First-principles data

Task: estimate the rev-vdW-DF2 result for CH₃CH₂I* → CH₃CHI* + H* on Ir(111) precovered with 2.9 PF₃/nm² (cell cross-section 1.03 nm^2) (remark: this method missed its lab check on clean surfaces' barriers; an adsorbed state may be short-lived; further bonds break past the saddle).
Answer: reverse reaction barrier with respect to separately adsorbed products 0.81 eV